Calculated properties

When Ti2TcPt (Fm-3m) is calculated with phonons alone in r2SCAN, at 300 K, the electron mean free path at room temperature is 3.3 nm.
We ran phonons alone in PBEsol, at 300 K on TiGaAl2 (I4/mmm) and found that its electron mean free path at room temperature is 14.7 nm.
When Zr6RuTe2 (P-62m) is calculated with phonons alone in PBEsol, at 300 K, the electron mean free path at room temperature is 3.3 nm.
When YbYSn4 (Amm2) is calculated with phonons alone in PBEsol, at 300 K, the electron mean free path at room temperature is 7.3 nm.